{"compound": "(CH3)2NNH2 adsorbed on Ru(0001) precovered with 2.9 tmm per nm²", "system": "1.02 nm² cell, tmm: trimethylenemethane", "method": "rev-vdW-DF2", "shortest N–Ru bond length between adsorbate and surface [Å]": 2.20, "longest C-N bond length in the adsorbate [Å]": 1.47, "length of the N–N bond in the adsorbed state [Å]": 1.46}